Calculated properties

Task: estimate the r2SCAN+SOC result for AuSiAs (space group R3m, rhombohedral).
Answer: effective mass of electrons 0.17 m₀

Task: estimate the r2SCAN meta-GGA result for ZnSnF6 (space group Fm-3m).
Answer: effective mass of electrons 0.46 m₀

Q: What does TASK give for RbKAu2C4 (space group P-4m2, tetragonal)?
A: The effective mass of electrons is 0.32 m₀.

Q: What does revTPSS give for TlGeSbI6 (space group P312, trigonal)?
A: The effective mass of electrons is 0.42 m₀.

Task: estimate the GGA-PBEsol result for Zr3Pd4Bi2As2 (space group I-42m) (remark: doubtful: the gap is so narrow that the bands may be inverted).
Answer: effective mass of electrons 0.23 m₀

Task: estimate the GGA-PBEsol result for BaMg2P2O8 (space group P-3, trigonal).
Answer: effective mass of electrons 0.50 m₀

Q: What does r2SCAN meta-GGA give for Sr2CaPbTe4 (space group P2/m, monoclinic) (remark: doubtful)?
A: The effective mass of electrons is 0.40 m₀.

Task: estimate the r2SCAN meta-GGA result for RbNaZn2Sb2 (space group P-3m1).
Answer: effective mass of electrons 0.08 m₀

Task: estimate the HSE06 hybrid DFT result for Ga2B2N3As (space group Cm).
Answer: effective mass of electrons 0.29 m₀

Task: estimate the r2SCAN meta-GGA result for MgCd3STe3 (space group Amm2, orthorhombic).
Answer: effective mass of electrons 0.13 m₀

Q: What does r2SCAN meta-GGA give for CsRbAg2BrCl3 (space group Cm, monoclinic)?
A: The effective mass of electrons is 0.41 m₀.

Task: estimate the HLE16 result for CdAl2Te4 (space group P-42m, tetragonal).
Answer: effective mass of electrons 0.24 m₀

Q: What does GGA-PBEsol give for Ba3Sr3B2P2O6 (space group P-6m2, hexagonal)?
A: The effective mass of electrons is 0.94 m₀.

Q: What does GGA-PBEsol give for LiMgGaO3 (space group Imm2, orthorhombic)?
A: The effective mass of electrons is 0.33 m₀.

Task: estimate the DFT-LDA result for SrSnF6 (space group Fm-3m).
Answer: effective mass of electrons 0.69 m₀

Q: What does r2SCAN meta-GGA give for BeZn3S4 (space group P-43m)?
A: The effective mass of electrons is 0.25 m₀.

Q: What does r2SCAN meta-GGA give for CuAgZnSiTe4 (space group I-4, tetragonal)?
A: The effective mass of electrons is 0.08 m₀.

Q: What does r2SCAN+rVV10 give for CdZn4Se3Te2 (space group R3m, rhombohedral)?
A: The effective mass of electrons is 0.10 m₀.

Task: estimate the HISS result for FrYSe2 (space group R-3m, rhombohedral).
Answer: effective mass of electrons 0.43 m₀

Task: estimate the DFT-LDA result for Rb2SrCdAs2 (space group P-4m2, tetragonal).
Answer: effective mass of electrons 0.10 m₀

Task: estimate the TM result for Sr3Sc4O9 (space group R-3m).
Answer: effective mass of electrons 0.61 m₀

Q: What does TPSS give for CaMgSi (space group F-43m, cubic)?
A: The effective mass of electrons is 0.32 m₀.

Q: What does r2SCAN meta-GGA give for GaNbO4 (space group F-43m, cubic) (remark: doubtful)?
A: The effective mass of electrons is 0.83 m₀.

Q: What does GGA-PBEsol give for Mg6TiO8 (space group Fm-3m, cubic) (remark: doubtful)?
A: The effective mass of electrons is 2.74 m₀.